First-principles data

tetragonal CaLaRu₂Sn₂ [P4mm]
functional: MACE-MPA-0 (machine-learned potential)
shear modulus (Hill average): 29.06 GPa
Young's modulus (Hill average): 74.90 GPa
elastic constant C11: 106.2 GPa
elastic constant C12: 48.62 GPa
elastic constant C13: 36.39 GPa
elastic constant C33: 83.19 GPa

orthorhombic SrMg₂Au [Cmcm]
functional: MACE-MPA-0 (machine-learned potential)
shear modulus (Hill average): 18.71 GPa
Young's modulus (Hill average): 46.27 GPa
Poisson's ratio (Hill average): 0.236
longitudinal speed of sound in a polycrystal: 3.232 km/s
transverse speed of sound in a polycrystal: 1.899 km/s
elastic Debye temperature: 209.8 K